DFT results

With DFT-r2SCAN, we obtain for K3SbS4 (I-43m, No. 217) a magnetic moment per atom of 0.00 Bohr magnetons per atom. Calculations on Rb2ZrSnTe4 (Ama2) with r2SCAN+rVV10 yield a magnetic moment per atom of 0.00 Bohr magnetons per atom.